{"compound": "β-phase Si₃N₄(0001), clean and reconstructed", "system": "one impact of a neutral 50 eV Ar atom, incident along the normal, aimed at a point 0.1 Å from the highest atom, which is N, on a line that passes 0.10 Å from N at the top and 1.47 Å from Si 0.6 Å below the top, slab at 0 K, depths below the host's highest atom, negative above it", "method": "r2SCAN molecular dynamics", "remark": "one trajectory, not a mean", "ΔPE at 39 fs [eV]": 17.08, "ΔPE at 92.3 fs [eV]": 28.99, "ΔPE at 137 fs [eV]": 18.43, "ΔPE at 185.2 fs [eV]": 13.94, "ΔPE at 216.2 fs [eV]": 13.05, "ΔPE at 257.7 fs [eV]": 10.78}
{"compound": "freestanding Hf₀.₅Zr₀.₅O₂ membrane with (111) faces and 5 cation layers, derived from the polar oIII polymorph (Pca2_1)", "system": "polar axis c, Hf and Zr in alternate planes, with 2 × (F⁻ added on the positive face and O replaced by F on the negative face) per 45 Å² cell", "method": "one-shot HSE06 on r2SCAN+rVV10 orbitals and geometries", "remark": "not checked against measurements; the k-mesh can miss a band edge", "electron affinity χ of the positively poled surface [eV]": 1.84}
{"compound": "gaseous FCO", "system": "name: fluoroformyl radical", "method": "binary-encounter-Bethe (BEB) theory on G0W0 levels//ωB97X-D3(BJ)", "remark": "not checked against measurements", "incident electron energy at maximum ionization cross section [eV]": 107}
{"compound": "MgZnO₂, Pmc2₁ phase, with 12.5% of Mg replaced by Ce (2.6 × 10^21 cm^-3)", "system": "ordered alloy, periodic array of neutral dopants, at the undoped r2SCAN lattice, no spin-orbit coupling", "method": "TASK on r2SCAN geometries", "remark": "the same calculation in HSE06 missed its lab check", "calculated band gap change of the undoped host at the same electron concentration in a jellium background [eV]": -0.184, "optical band gap widening (undoped host, same electron concentration, jellium background) [eV]": 1.350, "conductivity effective mass of the undoped host with an equal electron concentration in jellium [m₀]": 0.593, "Drude plasma frequency of the pristine host with the same electron concentration and a uniform compensating background [eV]": 2.48}
{"compound": "molybdenum hemicarbide (Mo₂C)", "space_group": "Pbcn, No. 60", "system": "substitutional antimony impurity at the molybdenum site", "method": "optB86b-vdW on r2SCAN geometries", "remark": "not checked against measurements", "dissolution energy of Sb with elemental bulk Sb and Mo as reference states [eV]": 4.00}
{"compound": "amorphous GaZnO_x (Ga/Zn = 2/1)", "system": "H atom (of a hydroxyl; nearest O at 0.973 and 1.97 Å; its O has Ga at 1.93 Å (which has 5 O), Ga at 2.09 Å (4 O)) at interstitial H (charge -1; as a hydroxyl; nearest metals Ga at 2.4 Å, Ga at 2.5 Å, Ga at 2.6 Å, Ga at 2.8 Å and Zn at 3.0 Å)", "method": "LAK on r2SCAN geometries", "remark": "such values missed their lab check, which had only other elements; a learned potential made the glass; metals trap two of the electrons; includes a lasting rearrangement of the glass", "²H quadrupole coupling constant C_Q [MHz]": 0.267, "ηQ": 0.02}
{"compound": "a-HfO₂ between two TaN(001) contacts (4.8 extra O/nm²)", "system": "Hf atom (bonded to 6 O at 1.98 to 2.60 Å; 2.7 Å from the defect's centre; 2.9 Å into the amorphous HfO2 from the electrode's outer plane) at an N vacancy (0.3 Å outside the electrode's outer plane) in a stack", "method": "PBEsol ΔSCF on r2SCAN geometries", "remark": "atoms' shifts narrowly missed their lab check; one small model of the interface; the stack has a lower, rebuilt form; includes a wider rearrangement of the stack; atoms move off their sites; a final state screened by an electron from the metal, up to 1 eV under the poorly screened one; the oxide's binding energies are probably too high", "Hf 4f BE shift vs. HfF₄(g) (solid from EF, gas from E_vac) [eV]": -8.28}
{"compound": "threefold-coordinated Ge atom with one dangling bond and three Ge neighbours, near the interface between Al₂O₃ and Ge(001)", "system": "0.7 Å into the Ge from interface 1, the upper (001) face of Ge against Al2O3, total charge 0, reaction: among the atoms of Ge-H + HF, a step that breaks Ge-F, Ge-H, Ge-O, Al-O, O-Al and O-H and forms Ge-O, Ge-O, Ge-F, Al-O, Al-O, Al-F and H-H", "method": "RPBE", "remark": "one path at one site in one model; a more direct path may be much lower; an end point may not be fully relaxed; may include a change elsewhere in the stack; more than one step, with one saddle converged; the path dips below its start; not checked against measurements", "Ea (forward) [eV]": 0.99}